Computed values

r²SCAN gives In₄AgCuAu₂Te₈ (space group Amm2) a unit-cell edge length a of 9.025 angstrom, a lattice parameter b of 9.040 angstrom, a c-axis lattice parameter of 12.83 angstrom, a mass density of 6.491 g/cm^3, a mean nearest-neighbour (NN) spacing of 2.717 angstrom and a minimum distance from Ag to its nearest neighbors of 2.758 angstrom. r²SCAN gives In₅Ag (space group Cmmm) (biaxial ε∥ = -1.6%, (100) plane) a unit-cell edge length a of 4.646 angstrom, a lattice parameter b of 13.84 angstrom, a c-axis lattice parameter of 4.488 angstrom, a mass density of 7.849 g/cm^3, a mean nearest-neighbour (NN) spacing of 3.156 angstrom and a minimum distance from Ag to its nearest neighbors of 3.149 angstrom. r²SCAN+rVV10 gives HgPbTe₂ (space group Amm2) (at p = 4 GPa) a unit-cell edge length a of 4.509 angstrom, a lattice parameter b of 4.125 angstrom, a c-axis lattice parameter of 12.35 angstrom, a mass density of 9.582 g/cm^3, a mean nearest-neighbour (NN) spacing of 2.986 angstrom and an average Te-site bond length (first coordination sphere) of 3.243 angstrom. r²SCAN gives Ti3RuZn2 (space group P4/mmm) (+1% uniaxial strain along [001]) a unit-cell edge length a of 3.093 angstrom, a c-axis lattice parameter of 9.422 angstrom, a mass density of 6.918 g/cm^3, a mean nearest-neighbour (NN) spacing of 2.683 angstrom, a minimum distance from Ru to its nearest neighbors of 2.656 angstrom and a longest Ru–neighbour distance in the first coordination sphere of 2.656 angstrom. HSE06+D3 gives TiCl₂ (space group Fmm2) a unit-cell edge length a of 3.221 angstrom, a lattice parameter b of 12.82 angstrom, a c-axis lattice parameter of 5.568 angstrom, a mass density of 3.431 g/cm^3, a mean nearest-neighbour (NN) spacing of 2.434 angstrom and a minimum distance from Ti to its nearest neighbors of 2.434 angstrom. In experiments on TiCl2 (P-3m1), the density is 3.13 g/cm³ (298 K). GGA-PBEsol predicts that USbBi (space group P4/nmm) (biaxial ε∥ = +1.2%, (001) plane) has a unit-cell edge length a of 4.405 angstrom, a c-axis lattice parameter of 8.581 angstrom, a mass density of 11.35 g/cm^3, a mean nearest-neighbour (NN) spacing of 3.074 angstrom, a minimum distance from Sb to its nearest neighbors of 3.053 angstrom and a longest Sb–neighbour distance in the first coordination sphere of 3.149 angstrom. HSE gives NbLaBa₂O₆ (space group C2/m) (uniaxially strained by +3% along [010]) a unit-cell edge length a of 10.45 angstrom, a lattice parameter b of 6.257 angstrom, a c-axis lattice parameter of 6.066 angstrom, a mass density of 6.166 g/cm^3, a mean nearest-neighbour (NN) spacing of 2.168 angstrom and a minimum distance from Nb to its nearest neighbors of 1.988 angstrom. r²SCAN predicts that InLaMg₂Si (space group I4mm) has a unit-cell edge length a of 4.447 angstrom, a c-axis lattice parameter of 12.10 angstrom, a mass density of 4.587 g/cm^3 and a mean nearest-neighbour (NN) spacing of 2.822 angstrom. rev-vdW-DF2 gives MnTe₂ (space group R-3m) (biaxial ε∥ = -2.4%, (0001) plane) a unit-cell edge length a of 3.676 angstrom, a c-axis lattice parameter of 38.26 angstrom, a mass density of 6.903 g/cm^3, a mean nearest-neighbour (NN) spacing of 2.646 angstrom, a minimum distance from Mn to its nearest neighbors of 2.642 angstrom and a longest Mn–neighbour distance in the first coordination sphere of 2.654 angstrom. Experimentally, unstrained MnTe2 (Pa-3) has a density of 6.15 g/cm³ (from lattice constant). HSE06+D3 predicts that AlGa₇Te₃Se₅ (space group P3m1) has a unit-cell edge length a of 3.880 angstrom, a c-axis lattice parameter of 33.41 angstrom, a mass density of 4.928 g/cm^3, a mean nearest-neighbour (NN) spacing of 2.497 angstrom, a minimum distance from Se to its nearest neighbors of 2.479 angstrom and a longest Se–neighbour distance in the first coordination sphere of 2.500 angstrom. r²SCAN gives Ge3Si4C3 (space group Cm) (+1% biaxial strain in the (100) plane) a unit-cell edge length a of 18.27 angstrom, a lattice parameter b of 3.384 angstrom, a c-axis lattice parameter of 4.854 angstrom, a mass density of 4.201 g/cm^3, a mean nearest-neighbour (NN) spacing of 2.019 angstrom and a minimum distance from C to its nearest neighbors of 1.897 angstrom. r²SCAN predicts that Pb₄SbAsBr₂ (space group I-4m2) (biaxial ε∥ = +1.5%, (001) plane) has a unit-cell edge length a of 6.429 angstrom, a c-axis lattice parameter of 13.02 angstrom, a mass density of 7.312 g/cm^3, a mean nearest-neighbour (NN) spacing of 3.000 angstrom, a minimum distance from As to its nearest neighbors of 2.825 angstrom and a longest As–neighbour distance in the first coordination sphere of 3.223 angstrom.